W₂Ta₂CN₃ (P3m1) by GGA-PBEsol => density of states within about 0.2 eV of the Fermi level 0.255 states/eV per atom, shear modulus (Hill average) 230.6 GPa, Young's modulus (Hill average) 575.2 GPa, elastic constant C11 679.8 GPa, elastic constant C12 203.4 GPa, elastic constant C13 210.5 GPa